Calculated properties

single Co adatom on the Ta(110) surface whose outermost layer is one-quarter Cr
functional: r2SCAN+rVV10
remark: not checked against measurements; functionals disagree on its spin; the added element's arrangement is assumed
lowest hopping diffusion barrier: 0.728 eV
surface exchange barrier: 1.054 eV

single Ag adatom on the Mo(100) surface
functional: RPBE
remark: the same calculation in r2SCAN+rVV10 missed its lab check on barriers
lowest hopping diffusion barrier: 0.360 eV
adatom migration barrier for hopping in the second most favourable direction: 0.361 eV

Ni/Pt(111) (single adatom, 1.5% biaxial tensile strain)
functional: RPBE
remark: not checked against measurements
lowest hopping diffusion barrier: 0.215 eV

a single Mn adatom on Ru(0001) under 1.5% of biaxial tension
functional: r2SCAN+rVV10
remark: not checked against measurements
lowest hopping diffusion barrier: 0.178 eV

Al/Au(111) (single adatom, 1.5% biaxial tensile strain)
functional: r2SCAN+rVV10
remark: not checked against measurements; the adatom is metastable, as it's lower once it enters or rearranges the surface
lowest hopping diffusion barrier: 0.090 eV
surface exchange barrier: 0.162 eV

single P adatom on the Cu(110) surface
functional: GGA-PBEsol
remark: the same calculation in r2SCAN+rVV10 missed its lab check on barriers
lowest hopping diffusion barrier: 0.414 eV
adatom migration barrier for hopping in the second most favourable direction: 1.696 eV

single Al atom adsorbed on W(110) at a biaxial strain of −1.5%
functional: r2SCAN+rVV10
remark: not checked against measurements
lowest hopping diffusion barrier: 0.588 eV

single W adatom on graphene with its in-plane lattice constant expanded by 1.5% in both directions
functional: rev-vdW-DF2
remark: the same calculation in r2SCAN+rVV10 missed its lab check on barriers; relaxed in another spin state, of nearly the same energy; assumes that the spin changes freely along the path; functionals disagree on its spin
lowest hopping diffusion barrier: 0.154 eV

single Sn adatom on the Ir(111) surface
functional: r2SCAN+rVV10
remark: this method missed its lab check on barriers
lowest hopping diffusion barrier: 0.137 eV